Computed values

r²SCAN run on c-Zr3N4 [I-43d], F at the N position, on 1 of 16 sublattice sites finished: a = 6.812 Å, average distance from the impurity site to the 9 nearest atoms = 2.576 Å, per-atom volume change ΔV/V0 = 1.478 %
ωB97X run on CsC2N5 [C2/c], Ge substituting for C (3-fold site), 6.25% Ge finished: computed max. energy gap near EF = 8.338 eV, computed electronic gap between occupied and empty levels = 8.338 eV
HSE06+D3 run on SbS2 [C2/m], free-standing 2D crystal, N = 2 layers finished: IP = 5.19 eV
r²SCAN run on Sr4Zn [I4/mmm], neutral Sr-site vacancy (13-fold site), Zn-rich limit, 25-atom supercell finished: formation enthalpy = 1.13 eV
r²SCAN run on MgRh2Zn3 [P21/m] finished: cell volume per atom = 14.1 Å3/atom
r²SCAN run on HfGeO4 [I41/amd], neutral O-site vacancy, 36-site supercell finished: computed max. energy gap near EF = 3.494 eV, computed electronic gap between occupied and empty levels = 3.494 eV
rVV10 run on Mo4ReS5Se5 [P1], Cl at the Se position (site 4 of 5), on 1 of 10 sublattice sites (remark: doubtful: the cell isn't fully relaxed) finished: density of states within about 0.4 eV of the Fermi energy = 0.400 states/eV per atom, total spin magnetic moment of the cell = 0.000 μ_B, maximum local spin moment = 0.000 μ_B
PBEsol run on Ca2Mg5Y [I4/mmm], (100)-oriented surface, 10.7 Å thick film finished: surface energy σ = 0.76 J/m^2
OFR2 run on Ga3N2P [C2], (100) surface, 10.1 Å film finished: IP = 5.52 eV
rVV10 run on AlSiTe [R-3m], sheet, 2 layers finished: IP = 4.86 eV
PBEsol run on CaIrSn [P4/nmm] finished: cell volume per atom = 22.6 Å3/atom
HSE06 run on Co2HfSi2 [I4/mmm], Nb at the Si position, on 1 of 10 sublattice sites finished: density of states within about 0.4 eV of the Fermi energy = 0.346 states/eV per atom
r²SCAN run on MgZrPdZn [F-43m], (110) surface, 13.7 Å film finished: mean nearest-neighbor separation = 2.747 Å, slab thickness between the outermost nuclei = 11.62 Å, minimum interatomic distance = 2.644 Å
r²SCAN run on Sc6TeSe [Amm2] finished: density of states within about 0.4 eV of the Fermi energy = 0.987 states/eV per atom, Voigt–Reuss–Hill shear modulus = 40.33 GPa, Hill-averaged Young's modulus = 101.8 GPa, formation energy referenced to the Cmcm phases of Sc3Se and Sc3Te = 7.037 meV per atom, Poisson's ratio (Voigt–Reuss–Hill average) = 0.262, longitudinal acoustic velocity (polycrystalline average) = 5.330 km/s
HSE06 run on CuB2SnO6 [P-1] finished: computed electronic gap between occupied and empty levels = 3.910 eV, maximum local spin moment = 0.806 μ_B
HSE06 run on cubic CaSiO3 perovskite finished: computed max. energy gap near EF = 5.758 eV, computed electronic gap between occupied and empty levels = 5.758 eV
PBEsol run on Ti2MoAl [P4/mmm], neutral Ti vacancy, 32-atom cell finished: density of states within about 0.4 eV of the Fermi energy = 0.811 states/eV per atom
HSE06 run on Cs3La3Te5S [Cm] finished: cell volume per atom = 41.9 Å3/atom
LDA run on Y4Au3Zn [P4/mmm], neutral Au antisite on the Zn site, 32-atom host supercell, chemical potentials taken from the elemental phases (remark: doubtful: it includes the strain energy of another functional's geometry) finished: formation enthalpy = -1.11 eV
PET-MAD-S 1.6 (machine-learned potential) run on diamond cubic Sn, substitutional C dopant, on 1 of 32 sublattice sites finished: substitutional energy = 3.03 eV
PET-OMat-S (machine-learned potential) run on Ta3Nb2N5 [P-6m2], neutral Nb vacancy, 40-atom cell, from the pure elements finished: formation enthalpy = 2.88 eV
HSE06 run on Hf2ZrC2N [P-3m1], (11-20)-oriented surface, 9.8 Å thick film finished: density of states within about 0.2 eV of the Fermi energy = 0.218 states/eV per atom
r²SCAN run on zinc-blende SiGe [F-43m], Ru substituting for Si, 1 in 16 finished: a = 5.542 Å, per-atom volume change ΔV/V0 = -0.084 %
rVV10 run on Ti2Sn3S6Se4 [P-1], Cl at the S position (next to 1 Ti), on 1 of 12 sublattice sites finished: density of states within about 0.4 eV of the Fermi energy = 0.206 states/eV per atom
PET-MAD-S 1.6 (machine-learned potential) run on Cd6HgS3Te4 [R3m], neutral S antisite on the Te site (site 3 of 4), 42-atom host supercell, chemical potentials taken from the elemental phases finished: formation enthalpy = -0.44 eV
vdW-DF-cx run on In2GaN3 [R3], neutral Ga-site vacancy (site 2 of 2), 24-atom host supercell, chemical potentials taken from the elemental phases (remark: doubtful: it includes the strain energy of another functional's geometry) finished: formation enthalpy = 7.58 eV
PET-MAD-S 1.6 (machine-learned potential) run on Zn4STe3 [I-42m] (remark: without LO-TO splitting) finished: highest Γ-point phonon frequency = 276 cm⁻¹
r²SCAN run on rhombohedral LiNbO3 [R3c], Te at the Nb position, doped with 12.5% tellurium (remark: doubtful) finished: total spin magnetic moment of the cell = 0.408 μ_B, maximum local spin moment = 0.063 μ_B
r2SCAN+D3(BJ) run on Ag2Zn2TeO6 [C2/m] finished: ΔHf = -1.06 eV atom⁻¹
HSE06 run on Sr3Mg2 [P4/mmm], (110)-oriented surface, 11.8 Å thick film finished: computed band gap = 0.00 eV
SCAN run on InAlPSb [Cm], neutral P-site vacancy (site 2 of 4), 32-atom host supercell, chemical potentials taken from the elemental phases (remark: doubtful: it includes the strain energy of another functional's geometry) finished: formation enthalpy = 3.52 eV
PBEsol+DMFT run on RuP3 [P-1], (001)-oriented surface, 3.6 Å thick film finished: maximum long-time d-shell magnetic moment in the paramagnetic phase = 0.119 μ_B, largest equal-time local magnetic moment of any d shell = 1.477 μ_B, mass enhancement factor = 1.076